Calculated properties

Ni<sub>2</sub>BC [No. 38], 1/1 superlattice by PET-OMat-S (machine-learned potential) => polycrystalline shear modulus in the Voigt-Reuss-Hill approximation 59.32 GPa, Young's modulus (Voigt–Reuss–Hill average) 162.9 GPa, largest normal-mode wavenumber at the simulation cell's Brillouin-zone center 1029 cm^-1, Poisson's ratio from the Hill-averaged bulk and shear moduli 0.373, polycrystalline longitudinal sound velocity 6.400 km/s, speed of sound (shear waves, polycrystal) 2.878 km/s
K2ZnCdF6 [P4/mmm], 1 + 1 superlattice by BLYP+D3(BJ) (remark: doubtful) => reciprocal of the direction-averaged inverse hole effective mass 0.899 mₑ
Co<sub>2</sub>PtPdCuSi [No. 115], 2/2 superlattice by BEEF-vdW (remark: doubtful: it includes the strain energy of another functional's geometry) => formation energy from the elements 0.09 eV per atom
RuCo [Pmma] by PBEsol => formation energy from the elements 0.08 eV per atom
MoWFe2Pt4 [P4/mmm], 1 + 1 superlattice by r2SCAN => polycrystalline longitudinal sound velocity 5.039 km/s, speed of sound (shear waves, polycrystal) 2.792 km/s, Debye temperature from elastic wave velocities 379.2 K
BaLi2O2 [I41/amd] by r2SCAN => atomic volume 15.8 A^3/atom
TiCo2Rh [P4/mmm] by r2SCAN => atomic volume 12.1 A^3/atom
Ni<sub>2</sub>PdPtSi<sub>2</sub> [No. 11], 2/2 superlattice by mBEEF (remark: doubtful: it includes the strain energy of another functional's geometry) => formation energy from the elements -0.68 eV per atom